Calculated properties

Compound & Case & Theory & Remark & C_Q(¹⁷O) [MHz] \\
\hline
amorphous InGaZnO4 of low density (5.24 g/cm³) & O atom (bonded to 1 In and 2 Ga; 3.16 Å from the defect) at an O vacancy (charge +2; the missing O was bonded to 2 Ga and 1 Zn; nearest metals Ga at 2.2 Å, Zn at 2.3 Å, Ga at 2.6 Å, Zn at 3.0 Å and Ga at 3.3 Å) & LAK on r2SCAN geometries & such values missed their lab check; a learned potential made the glass; the structure isn't a minimum in HSE06; includes a lasting rearrangement of the glass & 6.03 \\